First-principles data

formula	case	theory	remark	result
a bilayer of H-WSeTe (Te-W-Se from the bottom) on H-WSeTe (Se-W-Te from the bottom) in AbA AbA stacking	sites lettered from the bottom, anions in capitals	rev-vdW-DF2	not checked against measurements; sensitive to the choice of valence shells	energy relative to AbA BcB stacking 74.72 meV per unit cell; interlayer spacing between the facing atomic planes 4.182 Å
WSSe/WSSe bilayer in AbA AbA stacking whose lower layer has its S side up and upper layer its S side down, sequence Se-W-S then S-W-Se from the bottom	at -2% biaxial strain, sites lettered from the bottom, anions in capitals	optB86b-vdW	not checked against measurements; sensitive to the choice of valence shells	energy relative to AbA BcB stacking 67.13 meV per unit cell; interlayer spacing between the facing atomic planes 3.634 Å
a bilayer of H-MoSeTe (Se-Mo-Te from the bottom) midway between AbA BcB and AbA CaC stacking	sites lettered from the bottom, anions in capitals	r²SCAN+rVV10	not checked against measurements	energy relative to AbA BcB stacking 20.25 meV per unit cell; interlayer spacing between the facing atomic planes 3.517 Å; electrostatic potential step (vacuum above minus below) 1431.5 mV
H-MoSTe/MoSe2 heterobilayer with AbA CaC stacking (top layer Te-Mo-S from the bottom up)	sites lettered from the bottom, anions in capitals, strained to a common lattice	r²SCAN+rVV10	not checked against measurements	energy relative to AbA BcB stacking -6.71 meV per unit cell; interlayer spacing between the facing atomic planes 3.454 Å; electrostatic potential step (vacuum above minus below) -1359.1 mV; interlayer shear mode of rigid layers 16.4 cm-1; interlayer breathing mode of rigid layers 27.8 cm-1; electron transfer from the lower layer to the upper -5.73 ×10¹² cm⁻²